amorphous SiO<sub>2</sub> with 4.1 × 10¹⁴ OH groups/cm², reaction (O)2Ta(NMe2)3* + H2O → (O)2Ta(NMe2)2(OH)* + HNMe2 (co-reactant's ligand exchange; following O-H* + Ta(NMe2)5 → O-Ta(NMe2)4* + HNMe2 and then O-H* + O-Ta(NMe2)4* → (O)2Ta(NMe2)3* + HNMe2; the grafted Ta is bonded to two O of the surface), 1.45 nm² surface cell; transition-state theory on HSE06-D3(BJ)//r2SCAN+rVV10 with a ωB97M-V cluster correction (remark: r2SCAN+rVV10 missed its lab check on barriers; a higher saddle may lie on the way; one patch of a glass that a learned potential made); log10 of the rate of crossing the barrier in s⁻¹ (from the gas at 1 Torr, per free site, 100 °C) 3.8; log10 of the rate of crossing the barrier in s⁻¹ (from the gas at 1 Torr, per free site, 200 °C) 3.4; log10 of the rate of crossing the barrier in s⁻¹ (from the gas at 1 Torr, per free site, 300 °C) 3.1; log10 of the rate of crossing the barrier in s⁻¹ (from the gas at 1 Torr, per free site, 400 °C) 2.9; log10 of the rate constant of crossing the barrier in s⁻¹ (from the adsorbed state, 100 °C) 5.4; log10 of the rate constant of crossing the barrier in s⁻¹ (from the adsorbed state, 200 °C) 6.8
Ge(110), with one H on each top Ge atom, etch step (*Ge)(*GeH)2GeH + HBr(g) → (*GeH)2GeHBr + *GeH (HBr breaking the Ge-Ge back bond), 1.36 nm² cell; transition-state theory on HSE06-D3(BJ)//r2SCAN+rVV10 (remark: r2SCAN+rVV10 missed its lab check on barriers); log10 of the rate of crossing the barrier in s⁻¹ (from the gas at 1 Torr, per free site, 25 °C) -26.8; log10 of the rate of crossing the barrier in s⁻¹ (from the gas at 1 Torr, per free site, 250 °C) -13.9; log10 of the rate of crossing the barrier in s⁻¹ (from the gas at 1 Torr, per free site, 600 °C) -6.9; log10 of the rate constant of crossing the barrier in s⁻¹ (from the adsorbed state, 25 °C) -20.7; log10 of the rate constant of crossing the barrier in s⁻¹ (from the adsorbed state, 250 °C) -6.5
Si(111) with H termination away from the reaction site, reaction Si3H8(g) → SiH(SiH3)2* + H* (dissociative adsorption) at two neighbouring top atoms (bare Si and bare Si), surface cell area 1.15 nm²; transition-state theory on RPBE//r2SCAN+rVV10 (remark: r2SCAN+rVV10 missed its lab check on barriers; a lower path may exist); log10 of the rate of crossing the barrier in s⁻¹ (from the gas at 1 Torr, per free site, 400 °C) -1.4; log10 of the rate of crossing the barrier in s⁻¹ (from the gas at 1 Torr, per free site, 600 °C) -0.8; log10 of the rate of crossing the barrier in s⁻¹ (from the gas at 1 Torr, per free site, 800 °C) -0.3; log10 of the rate of crossing the barrier in s⁻¹ (from the gas at 1 Torr, per free site, 1000 °C) 0.0